Mg2ScCu in F-43m / r²SCAN+SOC / volume: 18.5 Å³ per atom
Sb3AlN3As in Pm / HISS+SOC / volume: 18.7 Å³ per atom